Calculations on Fe2AlGa3O8 (space group R-3m) with LDA (remark: not the ground state) yield a density of states within about 0.4 eV of the Fermi level of 0.491 states/eV per atom, a spin polarisation near the Fermi level of -98.77 % and a largest spin moment on one atom of 3.562 μB.

With PBEsol, we obtain for Cu2MnZrO4 (space group Amm2, no. 38) a density of states within about 0.4 eV of the Fermi level of 0.324 states/eV per atom and a highest zone-centre vibration of the computed cell of 611.4 cm⁻¹.

Calculations on CoIr2NiSi2 (space group I-4) with r2SCAN+rVV10 yield a density of states within about 0.4 eV of the Fermi level of 0.713 states/eV per atom and an energy of mixing from Ir3NiSi2 and Co3NiSi2 in the P-4m2 structure of 21.35 meV/atom.

With HSEsol, we obtain for Ta2VRu3Co3Pt3 (space group P-1, no. 2) a density of states within about 0.4 eV of the Fermi level of 0.330 states/eV per atom and an energy of mixing from VRuCoPt and TaRuCoPt in the Pmmm structure of 13.87 meV/atom.

Calculations on Mn2AsPSe8 (space group P-1, no. 2) with r²SCAN yield a density of states within about 0.4 eV of the Fermi level of 0.281 states/eV per atom, a spin polarisation near the Fermi level of 9.37 % and a largest spin moment on one atom of 3.094 μB.

With PBEsol, we obtain for B4Al2PSb5 (space group P3m1) a density of states within about 0.4 eV of the Fermi level of 0.150 states/eV per atom, a shear modulus (Hill average) of 50.39 GPa, a Young's modulus (Hill average) of 126.6 GPa, an elastic constant C11 of 153.5 GPa, an elastic constant C12 of 51.75 GPa and an elastic constant C13 of 42.16 GPa.

Calculations on ordered Hf0.5Zr2.5Rh2Cu (space group I4mm, no. 107) with HSE06 yield a density of states within about 0.4 eV of the Fermi level of 0.602 states/eV per atom.

With rVV10, we obtain for ordered Ta2CSeTe0.5S0.5 (space group Cm, no. 8) a density of states within about 0.4 eV of the Fermi level of 0.239 states/eV per atom, a shear modulus (Hill average) of 42.62 GPa, a Young's modulus (Hill average) of 105.0 GPa, a highest zone-centre vibration of the computed cell of 597.0 cm⁻¹, an energy of mixing from Ta2CSeTe and Ta2CSeS in the P3m1 structure of -0.105 meV/atom and a Poisson's ratio (Hill average) of 0.232.